Calculated properties

Formula & Symmetry & Theory & Result \\
\hline
InNi2Cu2Y & P-4m2 & DFT-PBEsol & calculated energy band gap 0.00 eV \\
Ni3CrS4 & P-43m & DFT-PBEsol & near-Fermi-level density of states (DOS, window half-width ≈ 0.2 eV) 1.096 states/eV per atom \\